First-principles data

PuThBa₂O₆ (#12) by r2SCAN+U => Ba-site Vzz -8.75 ×10²¹ V/m², asymmetry parameter η of the Ba EFG tensor 0.71, absolute value of eQV_zz/h at the barium nucleus 49.9 MHz, highest-frequency Ba NQR line 27.0 MHz, Th-site Vzz -13.2 ×10²¹ V/m², asymmetry parameter η of the Th EFG tensor 0.26
LiK₂SbO₄ (#82) by r2SCAN + SOC => hole-band spin splitting 7 meV, conduction band spin-splitting energy 0.00 meV
OsCoCsP₂ (#119) by r2SCAN => ⟨V_Bader⟩(Cs) 32.9 Å³, ⟨V_Bader⟩(Co) 12.1 Å³, ⟨V_Bader⟩(Os) 19.3 Å³, ⟨V_Bader⟩(P) 21.5 Å³
Ga₂Ni₆Dy₃ (#229) by r2SCAN => imaginary part of the interband dielectric function at 0.5 eV 96, imaginary part of the interband dielectric function at 0.75 eV 65, imaginary part of the interband dielectric function at 1 eV 35, imaginary part of the interband dielectric function at 1.25 eV 26, imaginary part of the interband dielectric function at 1.5 eV 29, imaginary part of the interband dielectric function at 2 eV 25
Au₆TiMg (#12) by r2SCAN => density of states at the Fermi level 0.40 per eV per atom
Au₃Pd₄Fe (#123) by r2SCAN => average QTAIM charge of Fe 0.78 e, average QTAIM charge of Pd -0.12 e, average QTAIM charge of Au -0.11 e
Au₃KRb₂As₂ (#166) by r2SCAN+rVV10 => minimum Au–As interatomic distance 2.50 Å, minimum Rb–As interatomic distance 3.35 Å, minimum K–Au interatomic distance 3.86 Å
SnAuSr (#187) by r2SCAN => ωp 4.45 eV, √⟨v_F²⟩ 8.22 ×10⁵ m/s, ρ0 × λ 21.9 ×10⁻¹⁶ Ω m², lowest plasma frequency ωp 3.65 eV, largest principal plasma frequency 5.74 eV, ρ0λ along the best axis 13.1 ×10⁻¹⁶ Ω m²